Computed values

Calculations on CaPtBr<sub>6</sub> (R-3, no. 148) with PBEsol yield a directionally averaged hole effective mass (harmonic mean) of 1.618 m0, a G<sub>H</sub> of 11.90 GPa, a Hill-averaged Young's modulus of 31.15 GPa, an elastic tensor component C<sub>11</sub> of 40.44 GPa and an elastic tensor component C<sub>12</sub> of 15.25 GPa.